DFT results

We ran DFT (r2SCAN) on Au6Zn5Al [C2/m] and found that its elastic constant (C11) is 178 GPa, its elastic constant (C12) is 130 GPa, its elastic constant (C13) is 102 GPa, its elastic constant (C22) is 145 GPa, its elastic constant (C23) is 131 GPa and its elastic constant (C33) is 169 GPa.
When K3GdTe2O9 [P63/mmc] is calculated with DFT (r2SCAN), the formation energy is -1.94 eV per atom.
We ran DFT (r2SCAN) on La4S7 [I-42m] and found that its width of hyperbolic range is 1.18 eV and its mean interband ε2 from 800 to 2500 nm is 0.32.
We ran DFT (r2SCAN) on GdLu3S6 [P21/m] and found that its electron mass (along b) is 0.39 m_e, its electron mass (at 12° from the normal to the ab plane) is 0.95 m_e and its electron mass (at 12° from a) is 1.7 m_e.
When MgHfTi [Cmcm] is calculated with DFT (r2SCAN), the states at the Fermi level is 0.66 per eV per atom.
When Co4GaAl3 [Pmmm] is calculated with DFT (r2SCAN), the electrons per atom (filled shells, Al 3p) is 2.3 and the band centre from the Fermi level (filled shells, Al 3p) is -4.55 eV.
We ran DFT (r2SCAN) on aluminum orthophosphate [C2/c] and found that its electrons per atom (filled shells, Al 3p) is 0.7, its band centre from the valence band top (filled shells, Al 3p) is -4.30 eV, its electrons per atom (filled shells, P 3p) is 1.1, its band centre from the valence band top (filled shells, P 3p) is -5.13 eV, its electrons per atom (filled shells, O 2p) is 5.1 and its band centre from the valence band top (filled shells, O 2p) is -2.65 eV.
We ran DFT (r2SCAN) on LaCoCuAl5 [Imm2] and found that its nearest neighbours (Co–Al) is 2.26 Å, its nearest neighbours (Cu–Al) is 2.35 Å and its nearest neighbours (La–Cu) is 3.22 Å.
We ran r2SCAN + SOC on K2BiSbS4 [P2/m] and found that its valence spin splitting is 0.00 meV, its valence spin splitting coefficient α is 0.00 eV Å, its conduction spin splitting is 0.00 meV and its conduction spin splitting coefficient α is 0.00 eV Å.
When RbTlCaCl4 [I4mm] is calculated with r2SCAN shifted to the HSE06 gap + SOC, the onset of direct absorption at 1 per μm is 5.04 eV, the theoretical onset above band gap is 0.01 eV, the onset of direct absorption at 10 per μm is 5.14 eV, the direct absorption at 589 nm is 0.00 per μm and the efficiency of an ideal solar cell 0.5 μm thick by direct absorption is 0.0 %.
We ran DFT (r2SCAN) on Ba6MgZn5 [Cmmm] and found that its volume is 35.1 Å³ per atom.
We ran DFT (r2SCAN) on Ga2SbS4 [P4/nnc] and found that its electron mass (in the ab plane) is 3.8 m_e and its electron mass (along c) is 1.9 m_e.
When In3Se2S2 [C2/m] is calculated with DFT (r2SCAN), the elastic constant (C11) is 79.2 GPa, the elastic constant (C12) is 26.4 GPa, the elastic constant (C13) is 26.8 GPa, the elastic constant (C22) is 111 GPa, the elastic constant (C23) is 29.9 GPa and the elastic constant (C33) is 88.2 GPa.
When Fr2NaInSb2 [Ibam] is calculated with r2SCAN+rVV10, the field gradient Vzz (Fr) is -7.80 ×10²¹ V/m², the field gradient's asymmetry (Fr) is 0.29, the field gradient Vzz (Na) is 0.75 ×10²¹ V/m², the field gradient's asymmetry (Na) is 0.15, the quadrupole coupling size (Na) is 1.87 MHz and the highest NQR line (Na) is 0.941 MHz.
We ran DFT (r2SCAN) on CoPd6Zn [P4/mmm] (remark: metallic, and in good metals electrons carry most of the heat) and found that its bulk over shear modulus is 3.55, its longitudinal sound speed is 4.64 km/s, its transverse sound speed is 2.10 km/s, its mean sound speed is 2.37 km/s, its Debye temperature is 290 K and its minimum lattice thermal conductivity is 0.83 W/(m K).
When BaAg4F12 [Im-3m] is calculated with DFT (r2SCAN), the volume is 17.4 Å³ per atom.
We ran DFT (r2SCAN) on TaCrMn4 [F-43m] and found that its colour CIELAB (L*) is 80, its colour CIELAB (a*) is 0.00, its colour CIELAB (b*) is 1 and its colour CIELAB (C*) is 1.
When YZnNpO6 [P-31c] is calculated with DFT (r2SCAN), the field gradient Vzz (Y) is -1.84 ×10²¹ V/m², the field gradient's asymmetry (Y) is 0.00, the field gradient Vzz (Zn) is 1.50 ×10²¹ V/m², the field gradient's asymmetry (Zn) is 0.00, the quadrupole coupling size (Zn) is 4.43 MHz and the highest NQR line (Zn) is 1.33 MHz.
When CaPt4Ge2 [P42/mnm] is calculated with DFT (r2SCAN), the nearest neighbours (Pt–Ge) is 2.50 Å and the nearest neighbours (Ca–Ge) is 3.04 Å.
When Sr3Pt3Zn [Cmcm] is calculated with DFT (r2SCAN), the states at the Fermi level is 0.40 per eV per atom.
When Fe2RhPt6 [C2/m] is calculated with DFT (r2SCAN), the sizes of spin moments (with spin-orbit coupling, Fe) is 3.45 μB, the sizes of spin moments (with spin-orbit coupling, Rh) is 0.91 μB, the sizes of spin moments (with spin-orbit coupling, Pt) is 0.34 μB and the net spin moment (with spin-orbit coupling) is 9.51 μB per formula unit.
We ran DFT (r2SCAN) on barium gadolinium tantalate [C2/m] and found that its electrons per atom (filled shells, Ba 5p) is 5.9, its band centre from the valence band top (filled shells, Ba 5p) is -10.78 eV, its electrons per atom (filled shells, Gd 5d) is 1.3, its band centre from the valence band top (filled shells, Gd 5d) is -2.44 eV, its electrons per atom (filled shells, Gd 4f) is 7.1 and its band centre from the valence band top (filled shells, Gd 4f) is -1.81 eV.
We ran r2SCAN+rVV10 on RbNp2SbS8 [Cm] and found that its sizes of spin moments (with spin-orbit coupling, Np) is 2.77 μB and its net spin moment (with spin-orbit coupling) is 5.74 μB per formula unit.
We ran DFT (r2SCAN) on TiTaZn2 [P4mm] and found that its volume is 15.7 Å³ per atom.